{"formula": "Ir growth on Ir(100) by thermal ALD with alternating Ir(CH2CHCHCH2)Cp and CH3OH pulses", "case": "doses: 10 Pa for 2 s then 100 Pa for 10 s, with 5 s purges", "xc": "a mean-field microkinetic model on optB88-vdW//rev-vdW-DF2 (worse than guessing on published processes)", "remark": "this model missed its lab check; the model has no sink for the precursor's carbon, so any that stays limits growth; unlimited, CVD-like growth from an endless supply of gas, with solid C favoured", "net Ir atom uptake per ALD cycle at 400 °C [atoms/nm²]": 0.15}